First-principles data

Q: What does r²SCAN give for LaNi$_2$Pd$_3$ (space group P6/mmm)?
A: The magnetization M is 0.2 μ_B/atom.